{"compound": "C54 TiSi2", "space_group": "Fddd", "system": "-1.5% uniaxial strain along [100]", "method": "DFT (PBEsol)", "density of states within about 0.2 eV of the Fermi level [states/eV per atom]": 0.382}
{"compound": "GaAuCl4", "space_group": "C2/m, no. 12", "system": "at p = 2 GPa", "method": "r2SCAN+rVV10", "computed smallest direct gap [eV]": 2.784}
{"compound": "Ti2Ta3C5", "space_group": "C2/m, no. 12", "method": "r2SCAN meta-GGA", "density of states within about 0.2 eV of the Fermi level [states/eV per atom]": 0.285}
{"compound": "Pb2YNbO6", "space_group": "Fm-3m", "system": "on the lattice of Ba2YNbO6", "method": "DFT-LDA", "lowest optical phonon at the zone centre (negative if imaginary) [cm⁻¹]": -194.8}